Computed values

Crystal  Case  Method  Remark  Thermodynamic charge transition level ε(+4/+2) above the valence-band maximum of bixbyite In2O3 [eV]
O vacancy with 2 added H atoms near the amorphous Al2O3/bixbyite In2O3(001) interface  1.9 Å into the amorphous Al2O3 from interface 1  r2SCAN meta-GGA  one site in one model; one charge is only metastable; the passivant doesn't stay bonded at the defect; includes a wider rearrangement of the stack; the same calculation in HSE06 missed its lab check  2.05